GeSi2C2Sn [P3m1] (+3.6% shear strain between [1-100] and [11-20]) was studied in PET-MAD-S 1.6 (machine-learned potential), where its elastic strain energy equals 4.470 meV atom⁻¹ and its shearing stress equals 2.604 GPa.
Within PET-OMat-S (machine-learned potential), Al2O3 [Cmc21] (+3% biaxial strain in the (001) plane, other dimensions held) is found to have an elastic strain energy of 21.14 meV atom⁻¹ and a mean in-plane normal stress in the tension-positive convention of 7.949 GPa.
Within r2SCAN-L, B2PAs [Pmc21] (+2.4% biaxial strain in the (001) plane, other dimensions held) is found to have an elastic strain energy of 17.72 meV atom⁻¹ and a mean in-plane normal stress in the tension-positive convention of 9.070 GPa.
Within PET-MAD-S 1.6 (machine-learned potential), In2AlN3 [P3m1] (-1% (0001) biaxial strain) is found to have an elastic strain energy of 2.818 meV atom⁻¹ and a mean in-plane normal stress in the tension-positive convention of -3.319 GPa.
ordered AlP0.5As0.5 [P-4m2] (-1.2% strain applied along the [001] axis) was studied in r2SCAN, where its elastic strain energy equals 0.847 meV atom⁻¹ and its uniaxial normal stress (compression negative) equals -1.023 GPa.
Ba2ZnTe2F2 [P-4m2] (strained +3.38% in shear between [001] and [100]) was studied in PBEsol, where its elastic strain energy equals 2.811 meV atom⁻¹ and its shearing stress equals 1.032 GPa.
Within PET-OMat-S (machine-learned potential), Ag2ZnPbS4 [I-4] (-0.5% (001) biaxial strain) is found to have an elastic strain energy of 0.191 meV atom⁻¹ and a mean in-plane normal stress in the tension-positive convention of -0.247 GPa.
FePdPt2 [P4/mmm] (+1.5% [110] uniaxial strain, lateral dimensions fixed) was studied in PET-OMat-S (machine-learned potential), where its elastic strain energy equals 3.134 meV atom⁻¹ and its uniaxial normal stress (compression negative) equals 4.405 GPa.
greenockite (CdS) (+1% strain applied along the [0001] axis) was studied in r2SCAN, where its elastic strain energy equals 0.512 meV atom⁻¹ and its uniaxial normal stress (compression negative) equals 0.654 GPa.
Within SevenNet-l3i5 (machine-learned potential), K2CdSnS4 [C2] (+0.8% strain applied along the [010] axis) is found to have an elastic strain energy of 0.058 meV atom⁻¹ and a uniaxial normal stress (compression negative) of 0.078 GPa.
ordered In0.6Ga0.4P0.6Sb0.4 [R3m] (+1% strain applied along the [1-100] axis) was studied in PET-OMat-S+D3(BJ) (machine-learned potential), where its elastic strain energy equals 0.478 meV atom⁻¹ and its uniaxial normal stress (compression negative) equals 0.572 GPa.
Within PBEsol, scheelite-type ZrGeO4 (+4.5% (001) biaxial strain, out-of-plane dimension fixed) is found to have an elastic strain energy of 68.57 meV atom⁻¹ and a mean in-plane normal stress in the tension-positive convention of 21.21 GPa.